compound  system  method  remark  result
BBB adsorbed on Ru/Si-terminated CsCl-type RuSi(110)  -  rev-vdW-DF2  the surface itself rearranges  net Bader charge on the adsorbate -1.72 e; work function change on adsorption (one adsorbate per 0.97 nm²) 0.01 eV; highest harmonic wavenumber of the adsorbate 1129 cm-1
SiH3(NMe2) adsorbed on Si(100)-(2×1), with one NH2 and one H on each dimer, and every NH2 on the same side of the row  adsorbed without dissociation, 0.85/nm²  r²SCAN+rVV10  -  deformation energy of the surface 0.01 eV; deformation energy of the adsorbate 0.01 eV; interaction energy of the deformed adsorbate and surface -0.41 eV; nonlocal dispersion term of the adsorption energy -0.26 eV
AlN (aluminium nitride)  N interstitial, in the q = +3 charge state  r2SCAN meta-GGA  such values missed their lab check  initial-state N 1s binding-energy shift from the perfect crystal (one atom 0.0 Å from the defect's centre) 7.72 eV; initial-state N 1s binding-energy shift from the perfect crystal (one atom 1.1 Å from the defect's centre) 7.60 eV; initial-state N 1s binding-energy shift from the perfect crystal (mean over 2 atoms 2.6 Å from the defect's centre) 1.58 eV; initial-state N 1s binding-energy shift from the perfect crystal (mean over 2 atoms 2.7 Å from the defect's centre) 1.73 eV; initial-state N 1s binding-energy shift from the perfect crystal (one atom 3.2 Å from the defect's centre, the lower in value of 2 sorts there) 1.37 eV; initial-state N 1s binding-energy shift from the perfect crystal (mean over 2 atoms 3.2 Å from the defect's centre, the higher in value of 2 sorts there) 1.59 eV
methylated amorphous SiO2 as a model for SiOCH, with 2.8 Si–CH3 nm⁻² and 1.4 OH nm⁻²  tetrakis(dimethylamido)hafnium adsorbed on a full inhibitor layer of (dimethylamino)trimethylsilane (bound by SiMe3(NMe2) + H* → SiC3H9* + C2H7N; 0.7 per nm²), supercell area 1.45 nm², p_gas = 10 Pa  transition-state theory on ωB97M-V//r²SCAN+rVV10  not checked against measurements; one patch of a glass that a learned potential made; the slab may have a lower form; with estimated vibrations  log10 of the equilibrium fractional coverage by the intact molecule, ignoring reactions (250 °C) -6.9